Calculated properties

At the HSE level, a defect pair of a missing nitrogen atom and yttrium incorporated on the aluminum sublattice in AlN (aluminium nitride) (charge +2, spin 1/2, about Cs symmetry, nucleus: N with 4 Al at 1.85 to 1.94 Å, 1.85 Å from the atom with the most spin, mean of 2 alike) shows a ¹⁴N principal hyperfine coupling constant (smallest in magnitude) of 4.45 MHz, a nitrogen-14 hyperfine interaction tensor eigenvalue with the middle absolute value of 4.49 MHz, a principal ¹⁴N hyperfine coupling constant of largest magnitude of 7.19 MHz and a core spin-polarisation contribution to the ¹⁴N Fermi contact term of -0.71 MHz.

According to HSE, a defect pair of a missing oxygen atom and germanium incorporated on the zirconium sublattice in monoclinic zirconium(IV) oxide [#14] (charge -1, spin 1/2, on the O site with 3 Zr at a mean 2.09 Å, about C1 symmetry, nucleus: Zr with 6 O at 2.03 to 2.19 Å, 3.5 Å from the atom with the most spin) (remark: the isotropic part is numerically unsure by about 3 MHz; the isotropic part lacks core polarization) has a smallest-magnitude principal value of the ⁹¹Zr hyperfine tensor of -19.0 MHz, an A(⁹¹Zr) principal value (middle in magnitude) of -22.0 MHz and a largest-magnitude principal value of the ⁹¹Zr hyperfine tensor of -34.7 MHz.

At the HSE06 on r2SCAN geometries level, a Ga atom (neighbours O at 1.86, 1.89, 1.89 and 1.93 Å; H at 1.82 Å; nearest metal Zn at 2.87 Å; 1.82 Å from the defect) at an O vacancy with two H 3.6 and 3.9 Å away (charge +2; as one H on metal and a hydroxyl; the missing O was bonded to 1 In and 3 Zn; the metals nearest to the vacant site are Zn at 1.7 Å, Zn at 2.2 Å, Zn at 2.2 Å, In at 2.5 Å and Zn at 3.0 Å) in amorphous In-Ga-Zn oxide (In:Ga:Zn = 2:1:3) (remark: such values missed their lab check; a learned potential made the glass) shows a ⁷¹Ga quadrupolar coupling constant C_Q of -10.1 MHz and a quadrupole asymmetry parameter η of 0.53.

According to GGA-PBEsol, a phosphorus interstitial defect in C-type yttrium sesquioxide (in the lowest form on its migration path) (remark: a rival form or path lies close; not checked against measurements) has a ΔV_rel (q = -1, EF = EV) of 15.8 Å3 and a relaxation volume at charge -1, Fermi level at the bottom of the conduction band of 11.7 Å3.